Computed values

Calculations on ZrVSe2Te2 [P2/m] (on the lattice of ZrHfSe2Te2) with r2SCAN+rVV10 (remark: without LO-TO splitting) yield a highest zone-center phonon of 229 cm⁻¹.
Calculations on Rb2HfCl2I4 [C2/m] (-1% uniaxial strain along [100]) with HSE06 hybrid DFT yield a calculated band gap of 3.39 eV.
With DFT (PBEsol), we obtain for trigonal ZnLiNaS2 [P3m1] a formation energy of -1.09 eV per atom.
With DFT (PBEsol), we obtain for orthorhombic In2Al2NAsSb2 [Fmm2] an elastic Debye temperature of 251.2 K.
Calculations on H3BOF4 [P-1] (at 3 GPa) with HSE06+D3(BJ) yield a calculated smallest direct gap of 10.69 eV.
Calculations on cubic V3As [Pm-3n] (on the lattice of V3P) with DFT (PBEsol) yield a lowest optical phonon at the zone centre (negative if imaginary) of 178.4 cm⁻¹.
With r2SCAN meta-GGA, we obtain for MgCd4Se3S2 [C2] a formation energy of -0.94 eV per atom.
Calculations on V3CN2 [Ima2] with r2SCAN meta-GGA yield a formation energy of -0.85 eV per atom.
Calculations on orthorhombic W2Pd2TiHf [Imm2] with SCAN yield a density of states within about 0.2 eV of the Fermi level of 0.946 states/eV per atom.
With DD-r2SCANH, we obtain for orthorhombic SrBa2O3 [Immm] (+1.5% uniaxial strain along [010]) a calculated smallest direct gap of 4.765 eV.
Calculations on trigonal Sn4HfSe9Te [P3m1] (on the lattice of HfPt4Se9Te) with r2SCAN+rVV10 yield a lowest optical phonon at the zone centre (negative if imaginary) of 22.95 cm⁻¹.
Calculations on cubic InPd4Lu [F-43m] with PBEsol+DMFT yield a largest lasting moment of a d shell in the paramagnet of 0.019 μB, a largest instantaneous moment of a d shell of 0.710 μB and a mass enhancement of the quasiparticles of 1.029.